Calculated properties

optB88-vdW gives Ta2NbC2N in Cm, #8 (remark: doubtful: it includes the strain energy of another functional's geometry) an energy of mixing from Ta2NbN3 and Ta2NbC3 in the Amm2 structure of -21.37 meV/atom.